First-principles data

Bi₇O₅F₁₁ [C2, #5] by r2SCAN → peak center of the strongest Raman line 155 1/cm, area fraction of the most intense Raman line in per cent 16, Raman efficiency (strongest line) 120 ×10⁻⁹ per cm per sr, Raman scattering efficiency dS/dΩ summed over all modes 800 ×10⁻⁹ per cm per sr, average electronic dielectric constant 3.95
Sr₃As₂ [Pnma, #62] by r²SCAN+rVV10 → specific heat at constant volume at 298 K 0.294 J/(g K)
Ag₂SnTe₃ [Cmc2₁, #36] by HSE06 + SOC → undoped electrical conductivity over relaxation time at 300 K 0.00059 ×10¹⁸ per Ω m s, undoped electrical conductivity over relaxation time at 600 K 0.060 ×10¹⁸ per Ω m s, undoped electrical conductivity over relaxation time at 900 K 0.33 ×10¹⁸ per Ω m s
double perovskite Sm₂MgIrO₆ by r2SCAN → Sm RMS displacement per axis at 0 K 0.032 Å, Mg RMS displacement per axis at 0 K 0.047 Å, Ir RMS displacement per axis at 0 K 0.025 Å, O RMS displacement per axis at 0 K 0.055 Å
CdGaAsS [R3m, #160], hole transport by r²SCAN + SOC (remark: The undoped crystal's own electrons and holes change the coefficient by 10 μV/K or more up to 10¹⁸ per cm³ at 900 K, and the second set's often at heavier doping and lower temperature too. Those values hang on the gap, and on giving electrons and holes the same relaxation time. r2SCAN usually makes a gap too narrow. HSE06 gives these bands a gap of 1.30 eV) → Seebeck coefficient at 300 K and a carrier concentration of 1e+18 cm⁻³ 363 uV/K, Seebeck coefficient at 300 K and a carrier concentration of 1e+19 cm⁻³ 191 uV/K, Seebeck coefficient at 300 K and a carrier concentration of 1e+20 cm⁻³ 100 uV/K, Seebeck coefficient at 300 K and a carrier concentration of 1e+21 cm⁻³ 32 uV/K
L12 ScIr₃ [Pm3̄m, #221] by r2SCAN → phonon energy ħω below which 50% of the resistivity ρ(77 K) arises 14 meV
CuCr₄VSe₈ [F4̄3m, #216] by r²SCAN and HSE06 (remark: signs depend on the cell's orientation) → e14 coefficient 0.09 C/m²
CdP₄ [P2₁/c, #14] by HSE06 + SOC → undoped electrical conductivity over relaxation time along the best-conducting direction at 600 K 0.00032 ×10¹⁸ per Ω m s, undoped electrical conductivity over relaxation time along the best-conducting direction at 900 K 0.017 ×10¹⁸ per Ω m s, second-largest eigenvalue of the σ/τ tensor at zero doping and 600 K 0.00018 ×10¹⁸ per Ω m s, second-largest eigenvalue of the σ/τ tensor at zero doping and 900 K 0.011 ×10¹⁸ per Ω m s, smallest eigenvalue of the σ/τ tensor at zero doping and 600 K 0.00014 ×10¹⁸ per Ω m s, smallest eigenvalue of the σ/τ tensor at zero doping and 900 K 0.0077 ×10¹⁸ per Ω m s